Computed values

[DFT-PBE] MnPdPtNi (Pmmm, orthorhombic), at 16 GPa: volume = 12.9 Å³/atom